Computed values

MACE-MPA-0 (machine-learned potential) run on Nb12MoW3 (I4/mmm, tetragonal), +0.5% biaxial strain in the (001) plane finished: volume = 18 Å³ per atom
HSE06 run on ScAsO3 (R3m, rhombohedral) finished: volume = 15 Å³ per atom
PET-MAD-S 1.6 (machine-learned potential) run on Cu2GeS3 (copper germanium sulphide) (Cm, monoclinic), Cm order finished: energy of formation = -0.3 eV per atom [experiment: Cu2GeS3 (Cc): formation enthalpy -226 kJ/mol, or -0.39 eV/atom (298 K, EMF)]
MACE-MPA-0 (machine-learned potential) run on Hf9Pd11 (I4/m, tetragonal) finished: energy of formation = -0.7 eV per atom
HSE06 run on MgHgSn2P4 (I-4, tetragonal) finished: mean electron mass = 0.10 electron masses
HSE03 run on VCo (Pm-3m, cubic), +3% uniaxial strain along [111] finished: density of states within about 0.2 eV of the Fermi level = 0.274 states/eV per atom, spin polarisation near the Fermi level = 54.46 %, largest spin moment on one atom = 1.809 μB
rVV10 run on C8H7ClO2Ru (P-1, triclinic) (remark: doubtful) finished: hole mass (harmonic mean over directions) = 7.269 m_e
r²SCAN+D4 run on Al6Se5S (P3m1, trigonal), at 0.5 GPa finished: hole mass (harmonic mean over directions) = 0.507 m_e
PET-OMAD-S (machine-learned potential) run on In3PtAu2 (P4/mmm, tetragonal) finished: volume = 19 Å³ per atom
r²SCAN0 run on RbNa5As2 (P3m1, trigonal) finished: volume = 28 Å³ per atom
HSE06 run on V2IrRh (Cmmm), +5.4% shear strain between [100] and [001] finished: density of states within about 0.2 eV of the Fermi level = 0.227 states/eV per atom
r2SCAN run on NbMo5Ir2 (P-4m2, tetragonal) finished: volume = 16 Å³ per atom